Hf₂NiGe₂ [C2/m, monoclinic], (010) face, 3.9 Å slab
functional: HSE06 hybrid DFT
density of states within about 0.2 eV of the Fermi energy: 0.391 states/eV per atom

Ir2RhAl8 [Immm], (001) surface, 5.7 Å film
functional: HSE06 hybrid DFT
density of states within about 0.2 eV of the Fermi energy: 0.300 states/eV per atom

Sc2TiB6 [P6/mmm], (10-10) surface, 9.3 Å film
functional: r2SCAN+D3(BJ)-ATM
density of states within about 0.2 eV of the Fermi energy: 0.293 states/eV per atom

Ni₂InGa₂, (101̄0) slab, ~11 Å thick, indexed on the ordered crystal's axes, outermost Ga replaced by Al
functional: MVS
density of states within about 0.2 eV of the Fermi energy: 0.437 states/eV per atom

Pd₂Ni [I4/mmm, tetragonal], (001) face, 16.3 Å slab
functional: WC
density of states within about 0.2 eV of the Fermi energy: 1.486 states/eV per atom
near-EF spin polarization: -66.55 %
largest single-site spin moment (m_max): 0.895 μB

Ni₂AgCuIn₈ [P422, tetragonal], (110) face, 13.9 Å slab
functional: DFT (PBEsol)
density of states within about 0.2 eV of the Fermi energy: 0.513 states/eV per atom

BaRhIrSn2 [I-4m2], (100) surface, 6.7 Å film
functional: HSE06 hybrid DFT
remark: doubtful
density of states within about 0.2 eV of the Fermi energy: 0.364 states/eV per atom

ZrCoC [P-62m]
functional: r2SCAN+SOC
density of states within about 0.2 eV of the Fermi energy: 0.334 states/eV per atom
largest single-site spin moment (m_max): 1.208 μB
maximum absolute local orbital moment: 0.040 μB